DFT results

Task: estimate the r²SCAN+rVV10 result for a two-dimensional crystal of Sn2GeMgO4 (uniaxial strain of +1.6% parallel to the shortest primitive vector) (remark: doubtful).
Answer: ionization energy 4.82 eV